Simulation summary

r²SCAN run on ErRhSn (space group P-62m) finished: permittivity at 633 nm (ε1) = 9.4, permittivity at 633 nm (ε2) = 14
r²SCAN run on Hg (space group R-3m) finished: permittivity at 633 nm (ε1) = 3.3, permittivity at 633 nm (ε2) = 7.3